Calculated properties

At the DFT-r2SCAN level, ordered RhAl0.625Ga0.375 [P1] shows an average distance from Ga to its 13 nearest neighbors of 2.761 Å.